amorphous SiO₂ slab bearing 4.1 OH per square nanometer of surface, band of the Si-O stretch of OH bonded to Si (mixed with the symmetric Si-O stretch of OH bonded to Si; motion of the slab's own bonds; the 3rd highest in wavenumber of 3 such; one mode per cell) at the reacting site after the step O-H* + SiMe3Cl → O-SiMe3* + HCl, cell covering 1.5 square nanometres | rev-vdW-DF2 (remark: one small patch, and a learned potential made the glass; the product may have lower forms) | mean length of the stretching bonds: 1.646 Å
hydroxylated α-Al2O3(0001), with 15.3 bridging OH per nm², band of the Si-O stretch of O bonded to two Al and Si (one mode per cell) at the reacting site after the step O-H* + SiPh(OMe)3 → O-SiPh(OMe)2* + MeOH, 1.4 nm² cell | r2SCAN+rVV10 (remark: the product may have lower forms) | mean length of the stretching bonds: 1.613 Å | Cartesian force constant between the bond's two atoms (along the bond): 27.7 eV/Å² | share of the named motion in the band: 79 %
β-phase Si₃N₄ (0001) surface with areal densities of 6.0 NH₂/nm² and 6.0 NH/nm², band of the N-H stretch of weakly hydrogen-bonded NH bonded to two Si (the lower in wavenumber of 2 such; one mode per cell) at the reacting site before the step N-HfCl3* + NH3 → N-HfCl2(NH2)* + HCl (earlier: HfCl4 binds at N-H and loses Cl as HCl), cell covering 1.5 square nanometres | PBEsol | mean length of the stretching bonds: 1.041 Å
(SH + H)/Ge(100)-(2×1) with one pair on every dimer and all pairs oriented alike along the row, band of the Ge-S stretch of S bonded to Ge and Hf (mixed with the Hf-S stretch of S bonded to Ge and Hf; one mode per cell) at the reacting site after the step S-H* + HfCl4 → S-HfCl3* + HCl, cell covering 1.3 square nanometres | r2SCAN+rVV10 (remark: the product may have lower forms) | mean length of the stretching bonds: 2.241 Å | Cartesian force constant between the bond's two atoms (along the bond): 9.6 eV/Å² | share of the named motion in the band: 56 %
clean Ru(0001) surface, band of the symmetric Ru-C stretch of CH2 bonded to C and three Ru (mixed with the skeletal bend at Ru bonded to C and 9 Ru; one mode per cell) at the reacting site after the step ZnEt2 → ZnEt* + Et*, cell covering 1.0 square nanometres | r2SCAN+rVV10 (remark: the product may have lower forms) | mean length of the stretching bonds: 2.204 Å | Cartesian force constant between the bond's two atoms (along the bond): 3.3 eV/Å² | share of the named motion in the band: 58 %
clean Mo(110) surface, band of the Si-C stretch of CH3 bonded to Si (one mode per cell) at the reacting site after the step SiHMe3 → SiMe3* + H*, cell covering 1.1 square nanometres | r2SCAN+rVV10 (remark: the product may have lower forms) | mean length of the stretching bonds: 1.892 Å | Cartesian force constant between the bond's two atoms (along the bond): 12.1 eV/Å²
clean Pt(111) surface, band of the antisymmetric Pt-O stretch of O bonded to three Pt (2 modes per cell) at the reacting site after the step MoO2Cl2 → MoOCl2* + O*, cell covering 1.1 square nanometres | r2SCAN+rVV10 (remark: the product may have lower forms) | mean length of the stretching bonds: 2.035 Å | Cartesian force constant between the bond's two atoms (along the bond): 8.1 eV/Å²
OH-covered monoclinic HfO₂(-111) (2.3 terminal OH nm⁻², 2.3 bridging OH nm⁻²), band of the Hf-O stretch of OH bonded to Hf (mixed with the motion of the slab's own bonds; torsion of OH bonded to Hf; one mode per cell) at the reacting site before the step O-H* + ZrCl4 → O-ZrCl3* + HCl, cell covering 1.3 square nanometres | PBEsol | mean length of the stretching bonds: 2.049 Å
bare silicon (001) surface with a 2×1 reconstruction, band of the antisymmetric Ge-Si stretch of Si bonded to two Cl and two Ge (mixed with the skeletal bend at Si bonded to two Cl and two Ge; one mode per cell) at the reacting site after the step SiCl2(g) → SiCl2* (at neighbouring atoms of two dimers in one row (bare Ge and bare Ge)), cell covering 2.4 square nanometres | rev-vdW-DF2 (remark: the product may have lower forms) | mean length of the stretching bonds: 2.482 Å
amorphous InGaZnO₄ slab bearing 6.9 OH per square nanometer of surface, band of the O-H stretch of weakly hydrogen-bonded OH bonded to Ga (one mode per cell) at the reacting site before the step O-H* + O-SiH2(NHtBu)* → (O)2SiH2* + tBuNH2 (earlier: SiH2(NHtBu)2 binds at O-H and loses NHtBu as tBuNH2), cell covering 1.2 square nanometres | PBEsol (remark: one small patch, and a learned potential made the glass) | mean length of the stretching bonds: 0.973 Å